compound  symmetry  theory  bulk modulus K [GPa]
CdZn4Te5  P3m1  r2SCAN meta-GGA  47
Pm₂Se₃ (promethium selenide)  Pnma  r2SCAN meta-GGA  69
Mg2ZnAl3  P63/mmc  r2SCAN meta-GGA  69
Pt8In2As  P4/mmm  r2SCAN meta-GGA  213
Co-Pt compound Co₇Pt  Fm3̄m  r2SCAN meta-GGA  209
CsTmHgS3  Cmcm  r2SCAN+rVV10  33
Zr3In2Al  P4/mmm  r2SCAN meta-GGA  103
Nb₂Ge (niobium germanide)  I4/mcm  r2SCAN meta-GGA  189